Calculated properties

1. Cd7Se5Te2 in I-4m2, #119: r2SCAN cell parameter a 4.434 angstrom, c 43.55 angstrom
2. BaSrSi in Pnma, #62: r2SCAN cell parameter a 8.598 angstrom, b-axis length 5.252 angstrom, c 9.611 angstrom
3. K2NaIrCl6 in I4/m, #87, I substituting for Cl (I(Cl)) (2-fold site), 1 out of 18: r2SCAN cell parameter a 6.983 angstrom, c 10.55 angstrom, avg. dopant–NN distance 2.622 angstrom, relative change in volume per atom 2.682 %
4. Cd5SeTe4 in Imm2: HSE06 cell parameter a 4.584 angstrom, b-axis length 22.93 angstrom, c 6.468 angstrom, mass density 5.627 g cm⁻³, average nearest-neighbour interatomic distance 2.771 angstrom, smallest interatomic separation 2.675 angstrom